First-principles data

TlSbO2 in Pbcm, No. 57 by r2SCAN+rVV10 → volume 20.6 Å³/atom